Computed values

the reaction CH3C(CH)CH2* + O* → CH2C(CH)CH2* + OH* on Ru(10-15) was studied in r2SCAN+rVV10//rev-vdW-DF2 (remark: not checked against measurements), where its energy of reaction with all species adsorbed separately equals -0.32 eV. scission of surface-bound Al(CH3)2F into surface-bound Al(CH3)F and CH3 on Mo(321) was studied in optB88-vdW//rev-vdW-DF2 (remark: this method puts whole depositions too far uphill), where its energy of reaction with all species adsorbed separately equals -0.59 eV. the conversion of Rh(CH2CHCH2)* to CH2CHCH2* and Rh* on the oxygen-covered (11.9 atoms/nm²) (111) face of rhodium (supercell area of 1.01 nm²) was studied in RPBE//rev-vdW-DF2 (remark: this method puts whole depositions too far uphill; the layer rearranges into a higher form than its reference, and a lower one may exist), where its energy of reaction with all species adsorbed separately equals 1.21 eV. The reaction [CH3O3S]* + Hf(NMe2)4 → NMe2* + [CH3O3S]Hf(NMe2)3 (Hf(NMe2)4 = tetrakis(dimethylamido)hafnium) at a full inhibitor layer of methanesulfonic acid (bound by MeSO3H + OH* → CH3SO3* + H2O; 3.4 per nm²), less one molecule per cell, on amorphous SiO2 with 4.1 OH per nm² (1.45 nm² cell) was studied in r2SCAN+rVV10 (remark: not checked against measurements; one patch of a glass that a learned potential made; the slab has a lower form), where its ΔE_rxn (separated reactants → adsorbed products) equals -1.28 eV. the decomposition of surface-bound CH3CHCHC to surface-bound CH3CCHC and hydrogen adatom on Ni(111) was studied in r2SCAN+rVV10//rev-vdW-DF2 (remark: not checked against measurements), where its energy of reaction with all species adsorbed separately equals -0.07 eV. The reaction Si-H* + SiMe3(NMe2) → Si-SiMe3* + HNMe2 (SiMe3(NMe2) = (dimethylamino)trimethylsilane) on Si(110), with one H on each top Si atom (1.25 nm² cell) was studied in ωB97M-V//r2SCAN+rVV10 with a CCSD(T) cluster correction (remark: not checked against measurements), where its ΔE_rxn (separated reactants → adsorbed products) equals -0.03 eV, its reaction energy to the fully separated products, referenced to the separated reactants equals 0.33 eV and its ΔE_des (gaseous product) equals 0.37 eV. Within rev-vdW-DF2//r2SCAN+rVV10, the reaction O-H* + Hf(MeCp)2Me(OMe) → O-Hf(MeCp)2(OMe)* + CH4 (Hf(MeCp)2Me(OMe) = methoxo(methyl)bis(methylcyclopentadienyl)hafnium) at a full inhibitor layer of aniline (bound by aniline + OH* → C6H6N* + H2O; 4.2 per nm²), less one molecule per cell, on amorphous HfO2 with 6.7 OH per nm² (1.19 nm² cell) (remark: not checked against measurements; a surface atom is drawn up, over an unknown barrier; one patch of a glass that a learned potential made) is found to have a ΔE_rxn (separated reactants → adsorbed products) of -0.44 eV and a reaction energy to the fully separated products, referenced to the separated reactants of -0.59 eV. HN(CH3)2(ads) → N(CH3)2(ads) + H(ads) on TiSi(210) (Si termination, b < c < a setting) was studied in RPBE//rev-vdW-DF2 (remark: not checked against measurements), where its energy of reaction with all species adsorbed separately equals 0.58 eV. the reaction Si(CH3)(OCH(CH2N(CH3)2)(CH3))* → SiOCH(CH2N(CH3)2)(CH3)* + CH3* on Cu(111) was studied in rev-vdW-DF2 (remark: not checked against measurements), where its energy of reaction with all species adsorbed separately equals 1.07 eV. Within RPBE//rev-vdW-DF2, I loss from adsorbed SiIN(C(CH3)(NCH(CH3)2))(CH(CH3)2) to give SiN(C(CH3)(NCH(CH3)2))(CH(CH3)2)* and I* on the Si termination of NiSi2(111) (remark: not checked against measurements) is found to have an energy of reaction with all species adsorbed separately of -0.46 eV. Within r2SCAN+rVV10//rev-vdW-DF2, the reaction CH2C* → CH2* + C* on Pt(111) (remark: not checked against measurements) is found to have an energy of reaction with all species adsorbed separately of 0.53 eV. Within rev-vdW-DF2, the reaction I2* → 2 I* on Al-terminated γ-TiAl(110) (remark: not checked against measurements) is found to have an energy of reaction with all species adsorbed separately of -1.66 eV.